DFT results

Task: estimate the r2SCAN+U result for LiNiSbO4 (Imma).
Answer: theoretical density 5.33 g/cm3 and formation energy ΔE_cp relative to the most competing phases 6 meV atom⁻¹

Q: What does r²SCAN give for V (Pm-3n)?
A: The theoretical density is 6.26 g/cm3, the formation energy ΔE_cp relative to the most competing phases is 41 meV atom⁻¹, the energy of cohesion is 4.63 eV atom⁻¹ and the DOS at the Fermi level is 0.75 per eV per atom.
When V (Im-3m) is measured, the density is 6.1 g/cm³ (293 K) and the cohesive energy is 123 kcal/mol, or 5.33 eV per atom (298 K).

Q: What does r²SCAN give for double perovskite La2MnTiO6?
A: The theoretical density is 6.24 g/cm3, the formation energy ΔE_cp relative to the most competing phases is -17 meV atom⁻¹ and the energy of cohesion is 6.62 eV atom⁻¹.

Task: estimate the r²SCAN result for Sc3Ga2Ge3 (I4cm).
Answer: theoretical density 5.61 g/cm3, formation energy ΔE_cp relative to the most competing phases 35 meV atom⁻¹, energy of cohesion 4.33 eV atom⁻¹ and DOS at the Fermi level 0.45 per eV per atom

Q: What does r2SCAN+rVV10 give for Ca2LaSnN (P4/mmm)?
A: The theoretical density is 4.82 g/cm3, the formation energy ΔE_cp relative to the most competing phases is -87 meV atom⁻¹, the energy of cohesion is 4.58 eV atom⁻¹ and the DOS at the Fermi level is 0.03 per eV per atom.

Q: What does r²SCAN give for Sc2CuSe (Cmcm)?
A: The theoretical density is 5.05 g/cm3, the formation energy ΔE_cp relative to the most competing phases is 18 meV atom⁻¹, the energy of cohesion is 4.65 eV atom⁻¹ and the DOS at the Fermi level is 0.53 per eV per atom.

Task: estimate the r2SCAN+U result for SrMo(PO4)2 (C2/m).
Answer: theoretical density 3.89 g/cm3 and formation energy ΔE_cp relative to the most competing phases -11 meV atom⁻¹

Task: estimate the r2SCAN+rVV10 result for ScRhSi2 (Pnma).
Answer: theoretical density 5.64 g/cm3, formation energy ΔE_cp relative to the most competing phases -40 meV atom⁻¹, energy of cohesion 5.88 eV atom⁻¹ and DOS at the Fermi level 0.17 per eV per atom
Measurements on it find a density of 5.62 g/cm³ (ordered YZn3 type, from lattice constants, X-ray diffraction).

Q: What does r²SCAN give for tetragonal Y2Ge2O7?
A: The theoretical density is 5.01 g/cm3, the formation energy ΔE_cp relative to the most competing phases is 8 meV atom⁻¹ and the energy of cohesion is 6.11 eV atom⁻¹.

Task: estimate the r2SCAN+rVV10 result for Ca2Pt2Sn3 (Cmcm).
Answer: theoretical density 8.47 g/cm3, formation energy ΔE_cp relative to the most competing phases 149 meV atom⁻¹, energy of cohesion 4.60 eV atom⁻¹ and DOS at the Fermi level 0.33 per eV per atom

Task: estimate the optB86b-vdW result for Bi4SnTe7 (P-3m1).
Answer: theoretical density 7.47 g/cm3 and formation energy ΔE_cp relative to the most competing phases 0 meV atom⁻¹

Q: What does r2SCAN+D4 give for orthorhombic MoO3?
A: The theoretical density is 4.76 g/cm3 and the formation energy ΔE_cp relative to the most competing phases is 26 meV atom⁻¹.
In experiments on MoO3 (Pnma), the density is 4.692 g/cm³ (orthorhombic).

Task: estimate the r²SCAN result for MoBe12 (I4/mmm).
Answer: theoretical density 3.11 g/cm3, formation energy ΔE_cp relative to the most competing phases -25 meV atom⁻¹, energy of cohesion 4.07 eV atom⁻¹ and DOS at the Fermi level 0.12 per eV per atom
Experiment gives MoBe12 (I4/mmm) a density of 3.03 g/cm³ (theoretical density).

Task: estimate the r2SCAN+rVV10 result for Cs2GeSe3 (C2/m).
Answer: theoretical density 4.31 g/cm3, formation energy ΔE_cp relative to the most competing phases -33 meV atom⁻¹ and energy of cohesion 3.36 eV atom⁻¹
When Cs2GeSe3 (monoclinic) is measured, the density is 4.232 g/cm³ (single crystal, calculated from X-ray cell).

Task: estimate the r2SCAN+U result for Sr23Ni24CrO72 (P1).
Answer: theoretical density 5.32 g/cm3 and formation energy ΔE_cp relative to the most competing phases 46 meV atom⁻¹

Q: What does r2SCAN+D4 give for TeSe4 (Cc)?
A: The theoretical density is 4.48 g/cm3 and the formation energy ΔE_cp relative to the most competing phases is 110 meV atom⁻¹.

Task: estimate the DFT-LDA result for Hf15TaC8N8 (P1).
Answer: theoretical density 13.83 g/cm3, formation energy ΔE_cp relative to the most competing phases 18 meV atom⁻¹ and DOS at the Fermi level 0.23 per eV per atom

Q: What does r²SCAN give for Rb2NiAuO4 (Amm2)?
A: The theoretical density is 4.93 g/cm3, the formation energy ΔE_cp relative to the most competing phases is 19 meV atom⁻¹ and the energy of cohesion is 3.71 eV atom⁻¹.

Q: What does r²SCAN give for Ba2Cd3Bi4 (Cmce)?
A: The theoretical density is 8.28 g/cm3, the formation energy ΔE_cp relative to the most competing phases is 14 meV atom⁻¹, the energy of cohesion is 2.41 eV atom⁻¹ and the DOS at the Fermi level is 0.33 per eV per atom.

Task: estimate the r²SCAN result for NaSr2Si3O8(OH) (P-1).
Answer: theoretical density 3.37 g/cm3, formation energy ΔE_cp relative to the most competing phases 16 meV atom⁻¹ and energy of cohesion 5.80 eV atom⁻¹

Q: What does r²SCAN give for Ni6SiS2 (I4mm)?
A: The theoretical density is 6.87 g/cm3, the formation energy ΔE_cp relative to the most competing phases is 39 meV atom⁻¹, the energy of cohesion is 4.67 eV atom⁻¹ and the DOS at the Fermi level is 0.48 per eV per atom.

Q: What does r²SCAN give for AcAu4Zn6 (P-6m2)?
A: The theoretical density is 11.54 g/cm3, the formation energy ΔE_cp relative to the most competing phases is -16 meV atom⁻¹, the energy of cohesion is 2.77 eV atom⁻¹ and the DOS at the Fermi level is 0.39 per eV per atom.

Q: What does HSE give for ErBi3O6 (R-3)?
A: The theoretical density is 8.54 g/cm3.

Task: estimate the HSE result for Cs24Cr7NbO28 (P1).
Answer: theoretical density 4.69 g/cm3 and formation energy ΔE_cp relative to the most competing phases 19 meV atom⁻¹